Computed values

A surface W atom (bonded to 10 W, and to C and Co of the adsorbate; level with the adsorbate-free surface's top heavy atom) beside the adsorbed product of the step Co(C5H5)(CO)* → Co(C5H5)* + CO* (earlier: CoCp(CO)2 dissociates at its bond to CO) on bare W(110) (coverage 0.88 per nm²) was studied in r²SCAN+rVV10 (remark: the product may have lower forms), where its shortest W–W bond equals 2.69 Å, its d_max(W–W) equals 3.19 Å, its d(W–C_ads) equals 2.68 Å and its d(W–Co_ads) equals 2.74 Å.